We ran DFT (r2SCAN) on CuAl₂O₄ spinel (-1% uniaxial strain along [001]) and found that its mean nearest-neighbour (NN) spacing is 1.914 angstrom.

We ran DFT (r2SCAN) on NbCu2 [I4/mmm] (on the lattice of MoCu2) and found that its mean nearest-neighbour (NN) spacing is 2.511 angstrom and its mean bond length between the Nb site and its 12 nearest neighbours is 2.691 angstrom.

When CHN₅O₃ [Cc, No. 9] (-2.4% uniaxial strain along [001], other dimensions held) is calculated with HSE06+D3, the mean nearest-neighbour (NN) spacing is 1.221 angstrom, the shortest O nearest-neighbour distance is 1.015 angstrom and the largest O–ligand distance in the first coordination shell is 1.218 angstrom.

When SrMg₅P₄ [P3̄m1, No. 164] (+1.5% shear strain between [11-20] and [0001]) is calculated with hybrid DFT (HSE06), the mean nearest-neighbour (NN) spacing is 2.633 angstrom, the shortest P nearest-neighbour distance is 2.549 angstrom and the largest P–ligand distance in the first coordination shell is 2.900 angstrom.

When CoNi₃Ge₂ [P4mm, No. 99] (on the lattice of PtNi3Ge2) is calculated with DFT (r2SCAN), the mean nearest-neighbour (NN) spacing is 2.368 angstrom and the mean bond length between the Co site and its 13 nearest neighbours is 2.792 angstrom.

When Cs₂MnF₆ [P3̄m1, No. 164] (+2% biaxial strain in the (0001) plane, other dimensions held) is calculated with DFT (PBEsol), the mean nearest-neighbour (NN) spacing is 2.115 angstrom, the shortest Cs nearest-neighbour distance is 3.132 angstrom and the largest Cs–ligand distance in the first coordination shell is 3.255 angstrom.

We ran DFT (r2SCAN) on Mg₂ScCrO₆ [C2/m, No. 12] (on the lattice of Mg2ScMoO6) and found that its mean nearest-neighbour (NN) spacing is 1.956 angstrom and its mean bond length between the Cr site and its 6 nearest neighbours is 1.908 angstrom.

When VW₈ [I4/mmm, No. 139] (+5.4% shear strain between [100] and [001]) is calculated with DFT (r2SCAN), the mean nearest-neighbour (NN) spacing is 2.669 angstrom, the shortest V nearest-neighbour distance is 2.664 angstrom and the largest V–ligand distance in the first coordination shell is 2.766 angstrom.

When Ti3S4SeTe [P3m1] (on the lattice of Hf3S4SeTe) is calculated with r2SCAN+D3(BJ), the mean nearest-neighbour (NN) spacing is 2.534 angstrom and the mean bond length between the Ti site and its 6 nearest neighbours is 2.550 angstrom.

When Ga₇AlAs₂Sb₆ [R3m, No. 160] (on the lattice of Ga7AlP2Sb6) is calculated with DFT (r2SCAN), the mean nearest-neighbour (NN) spacing is 2.563 angstrom and the mean bond length between the As site and its 4 nearest neighbours is 2.520 angstrom.

We ran DFT (r2SCAN) on Zr₆B₃N₂ [C2/m, No. 12] (on the lattice of Zr6C3N2) and found that its mean nearest-neighbour (NN) spacing is 2.286 angstrom and its mean bond length between the B site and its 6 nearest neighbours is 2.351 angstrom.

When ScGe₂SbTe₅ [P3m1, No. 156] (+2% biaxial strain in the (0001) plane, other dimensions held) is calculated with r2SCAN+rVV10, the mean nearest-neighbour (NN) spacing is 2.952 angstrom, the shortest Sc nearest-neighbour distance is 2.896 angstrom and the largest Sc–ligand distance in the first coordination shell is 3.065 angstrom.